Calculated properties

Crystal, Symmetry, Case, Method, Remark, Result
Si2 Zr1, Cmcm, F_{i} migration, r²SCAN+rVV10 on rescaled r²SCAN geometries, not checked against measurements, migration barrier for diffusion in three dimensions (without zero-point energy) 1.47 eV; migration barrier for diffusion in three dimensions (with zero-point energy from r2SCAN) 1.45 eV
"aqueous conversion of [Ni(HO2)(H2O2)(O2)(H2O)3] (octahedral, quartet, ligand bound by 2 O and 1 OH, protonated at O ×2 and coordinated O) to [Ni(HO2)(H2O2)(O2)(H2O)2] (square pyramidal, doublet, ligand bound by 2 O and 1 OH, protonated at O ×2 and coordinated O)", -, "balanced by liquid water; ligand, in any protonation state: peroxide", PBE0-D3(BJ)/SMD//B3LYP-D4 with no outer waters, "not checked against measurements; a ligand is largely a radical, so the oxidation state is only formal", standard Gibbs energy change at 25 °C 23.7 kJ/mol
In-Zn-O in the amorphous phase (In:Zn at. ratio 1:3), -, "In atom (bonded to 5 O; 3.85 Å from the defect) at an O vacancy (charge 0; the missing O was bonded to 3 In and 1 Zn; nearest metals In at 1.8 Å, In at 2.0 Å, Zn at 2.5 Å, In at 2.7 Å and In at 3.5 Å)", DFT-r2SCAN, not checked against measurements; a learned potential made the glass; it may ionize in a larger cell; with the core hole its sign may differ, initial-state In 1s binding-energy shift (relative to its element's mean in the defect-free film) -0.09 eV; initial-state In 1s binding-energy shift (relative to the same atom without the defect) 0.05 eV
wurtzite AlN, P63mc, "O on N's site next to Ti on Al's site, charge +1, spin 1/2, about Cs symmetry, nucleus: Al with 4 N at 1.88 to 1.89 Å, 3.23 Å from the atom with the most spin", r²SCAN on HSE06 geometries, the isotropic part lacks core polarization, isotropic ²⁷Al hyperfine coupling a 21.7 MHz; axial ²⁷Al hyperfine coupling b (A∥ = a + 2b) 1.50 MHz
clean β-Ga2O3 (010) surface after reconstruction, -, "recoil ejection of O from the surface, kick along the outward normal to the O atom, which has 3 O-Ga bonds to the surface and lies 1.53 Å below the highest atom, 1.37 nm² cell at 0 K", r²SCAN molecular dynamics, "not checked against measurements; it probably has to squeeze past another atom; from the kinematics of one elastic head-on hit from behind, so not a sputtering threshold", minimum He ion energy to give the threshold recoil 13.2 eV; minimum Ne ion energy to give the threshold recoil 8.55 eV; minimum Ar ion energy to give the threshold recoil 10.3 eV; minimum Kr ion energy to give the threshold recoil 15.7 eV; minimum Xe ion energy to give the threshold recoil 21.8 eV; minimum electron energy to give the threshold recoil 58.2 keV
WCl5 on fluorinated rutile TiO2(110) (5.2 terminal F and 5.2 bridging F per nm²), -, "coverage 0.87 per nm², intact", RPBE-D3//r²SCAN+rVV10, "not checked against measurements; a self-trapped state could be lower; the gap nearly closes, so it's sensitive to the cell and method; depends on the slab's thickness; the surface is metastable, as it has a lower form", adsorption energy (negative if bound) -1.23 eV
Mg1 O1, -, "Sc–vacancy complex (Sc_{Mg}–V_{Mg}), charge +1, spin 1, about C2v symmetry, nucleus: O with 5 Mg at 2.04 to 2.08 Å, 3.04 Å from the atom with the most spin, mean of 2 alike", r²SCAN on HSE06 geometries, "HSE06, which gave the structure, may spread the hole too far", quadrupole coupling eQVzz/h of ¹⁷O -1.94 MHz; net spin on the atom (in its Voronoi cell) 0.159 electrons
the reaction MoF6(g) + 4 SiH3N(CH3)2(g) → MoSi2(s) + 2 SiHF3(g) + 4 HN(CH3)2(g) + 3 H2(g), -, -, ωB97M(2) with measured sublimation enthalpies and rev-vdW-DF2's formation energy of the solid, the same calculation in ωB97M-V missed its lab check, reaction enthalpy at 298 K -8.69 eV
HfZrO4, Pc, "Ge on Hf's site, net spin 1 μB at charge +1 and 0 μB at charge 0", DD-r²SCAN, such values missed their lab check, "effective phonon energy (charge +1, along the +1/0 configuration coordinate) 28 meV; relaxation energy (charge 0, from the geometry of charge +1) 1.52 eV; Huang Rhys factor (charge 0, from the geometry of charge +1) 45; effective phonon energy (charge 0, along the +1/0 configuration coordinate) 29 meV; emission width at 0 K (electron capture at charge +1) 0.56 eV"
m-HfO2, -, "N–S complex (N_{O}–S_{O}), charge 0, spin 1/2, on the O site with 4 Hf at a mean 2.20 Å and the O site with 3 Hf at a mean 2.08 Å, about C1 symmetry, nucleus: Hf with 6 O at 2.04 to 2.25 Å and 1 N at 2.33 Å, 2.33 Å from the atom with the most spin", DFT-HSE06, this charge is never the stable one; the isotropic part lacks core polarization, isotropic ¹⁷⁷Hf hyperfine coupling a 52.4 MHz; axial ¹⁷⁷Hf hyperfine coupling b (A∥ = a + 2b) 8.02 MHz
bare Co(0001) surface, -, "surface Co atom (bonded to 9 Co, and to P of the adsorbate; level with the adsorbate-free surface's top heavy atom; one of 3 alike) beside reacted PCl3 (split into P (on Co) and 3 × Cl (on Co)), coverage 1.19 per nm²", r²SCAN ΔSCF on r²SCAN+rVV10 geometries, "its lab check passed, but had no case like this; other products may be lower; about the mean of a spin-split line", core-level Co 2p3/2 binding-energy shift (relative to the substrate's own line) -0.07 eV; initial-state part of the Co 2p3/2 shift (relative to the substrate's own line) -0.04 eV; final-state (screening) part of the Co 2p3/2 shift (relative to the substrate's own line) -0.03 eV
Si3 Ti5, P63/mcm, "vacancy-mediated migration of Fe, on Ti's site, paired with a vacancy of Ti", PBEsol on r²SCAN geometries, not checked against measurements, solute-vacancy binding energy (positive if they attract) 0.00 eV
Ru, Fm-3m, "under a constant hydrostatic pressure of 4 GPa, in shear on (111) along [11-2], other stresses relaxed, stress and strain counted from the hydrostatic state", DFT-r2SCAN, past the first instability in r2SCAN, true shear stress (at 10.5% shear strain) 16.1 GPa; true shear stress (at 14% shear strain) 20.5 GPa; true shear stress (at 17.5% shear strain) 23.4 GPa; true shear stress (at 21% shear strain) 24.7 GPa; true shear stress (at 24.5% shear strain) 23.9 GPa
"C-substituted AlP (F-43m, 1.56% C occupancy on the P site, 3.8×10²⁰ cm⁻³)", -, "periodic array of neutral dopants, at the undoped r2SCAN lattice, no spin-orbit coupling", TASK on r²SCAN geometries, not checked against measurements, shift of the valence band edge on doping (aligned at the host's cores) 0.047 eV; spectral weight kept by the valence band edge 99 %; share of the valence band edge on C 1.6 %; shift of the conduction band edge on doping (aligned at the host's cores) 0.035 eV; spectral weight kept by the conduction band edge 100 %; share of the conduction band edge on C 0.3 %
the gas-phase ligand exchange HfHI3 + BH3 → HfH2I2 + BH2I, -, -, collision-limit rate theory on CCSD(T)//ωB97X-D3(BJ), "not checked against measurements; no saddle was found, and the real rate may be far lower; the pair may be trapped as a complex", "log10 of an upper bound on the rate constant in cm³ molecule⁻¹ s⁻¹ (100 °C, high-pressure limit) -26.4; log10 of an upper bound on the rate constant in cm³ molecule⁻¹ s⁻¹ (200 °C, high-pressure limit) -22.4; log10 of an upper bound on the rate constant in cm³ molecule⁻¹ s⁻¹ (300 °C, high-pressure limit) -19.8; log10 of an upper bound on the rate constant in cm³ molecule⁻¹ s⁻¹ (400 °C, high-pressure limit) -17.9"
dissociation of SiHOC(CF3)(CHC(CF3)(O))* into hfac* and SiH* on the Ir(100) surface, -, hfac: hexafluoroacetylacetonate, rev-vdW-DF2, this method missed its lab check, activation barrier from the adsorbed reactant 0.40 eV
monoclinic ZrO2, -, "Mg at the Zr position, net spin 1 μB at charge +1 and 0 μB at charge 0", DD-r²SCAN, "the same atoms are lower as another defect; such barriers missed their lab check, and real ones can be far lower", classical capture barrier from the configuration-coordinate curves (electron capture at charge +1) 1.92 eV
low-cristobalite SiO2(101) (single-silanol coverage: 4.9 nm⁻²), -, "band of the antisymmetric C-H stretch of CH3 bonded to N (the higher in wavenumber of 2 such; 5 modes per cell) at the reacting site after the step O-H* + Mo(NMe2)4 → O-Mo(NMe2)3* + HNMe2, 1.6 nm² cell", rev-vdW-DF2, such values missed their lab check in r2SCAN+rVV10; the product may have lower forms, harmonic wavenumber (intensity-weighted mean) 3022 cm-1
rock salt GaN with Li on 12.5% of the cation sites and Hf on 25% of the cation sites, -, "stress-free, one quasi-random Ga30Hf12Li6N48 cell", DFT (LDA), the same calculation in r2SCAN+rVV10 missed its lab check, energy relative to the wurtzite phase 246.6 meV per formula unit
gaseous AlH2(iBu), -, name: dihydrido(isobutyl)aluminium, G0W0@ωB97X-D3(BJ)//ωB97X-D3(BJ), not checked against measurements, "binding energy of occupied level 8 (counted from the highest, with levels of like energy grouped) 15.0 eV; binding energy of occupied level 9 (counted from the highest, with levels of like energy grouped) 16.0 eV; binding energy of occupied level 10 (counted from the highest, with levels of like energy grouped) 18.6 eV; binding energy of occupied level 11 (counted from the highest, with levels of like energy grouped) 21.7 eV; binding energy of occupied level 12 (counted from the highest, with levels of like energy grouped) 22.4 eV; binding energy of occupied level 13 (counted from the highest, with levels of like energy grouped) 25.3 eV"
"1.56 at.% Zn-substituted Ge (Fd-3m, impurity density 6.8×10²⁰ cm⁻³)", -, "periodic array of neutral dopants, at the undoped r2SCAN lattice, no spin-orbit coupling, conduction band edge taken at L", LAK on r²SCAN geometries, the same calculation in HSE06 missed its lab check; the Fermi level is uncertain, rise of the absorption edge 0.710 eV
"single aluminum adatom at an A-type step, with its square microfacet, on Os(0001)", -, -, transition-state theory on r²SCAN+rVV10, this method missed its lab check on barriers, rate per path of descending the step by a hop (25 °C) 1.1e+10 s⁻¹; rate per path of descending the step by a hop (100 °C) 3.7e+10 s⁻¹; rate per path of descending the step by a hop (250 °C) 1.4e+11 s⁻¹
Ga-Zn-O in the amorphous phase (Ga:Zn at. ratio 1:1), -, "O atom (bonded to 2 Ga and 1 Zn at 1.80 to 2.02 Å), defect-free, quenched sample 6", r²SCAN with semicore states, "such values missed their lab check; a learned potential made the glass; the sign means little, as η is near 1", quadrupole coupling C_Q of ¹⁷O 4.38 MHz
shorted metal-ferroelectric-metal structure of Pca2_1 HfO2(001) with Ti-terminated TiN(111) as top and bottom electrodes, -, "8 cation planes thick, rock-salt TiN strained to fit the film, abrupt single-domain model, polarization counted from cubic fluorite, with 1/2 O removed for each outermost cation at its top interface, polarized away from the top interface", r²SCAN+rVV10, not checked against measurements, out-of-plane electric field in the film (negative if it opposes the polarization) 0.1 MV/cm